Computed values

We ran PET-OMAD-S (machine-learned potential) on Pt3Hf2Sc (P4/mmm) and found that its modulus of rigidity (Hill average) is 36.21 GPa, its Young's modulus (Voigt–Reuss–Hill average) is 100.4 GPa, its stiffness matrix element C11 is 167.9 GPa, its stiffness matrix element C12 is 131.2 GPa, its stiffness matrix element C13 is 135.2 GPa and its stiffness matrix element C33 is 187.1 GPa.
We ran PET-MAD-S 1.6 (machine-learned potential) on CaTiPt2In (I-4m2) and found that its modulus of rigidity (Hill average) is 27.51 GPa, its Young's modulus (Voigt–Reuss–Hill average) is 75.70 GPa, its stiffness matrix element C11 is 117.0 GPa, its stiffness matrix element C12 is 83.65 GPa, its stiffness matrix element C13 is 90.61 GPa and its stiffness matrix element C33 is 174.0 GPa.